compound	space group	theory	total magnetic moment per atom [μB per atom]
GeNi<sub>2</sub>Sr	P6<sub>3</sub>/mmc, #194	r2SCAN meta-GGA	0.00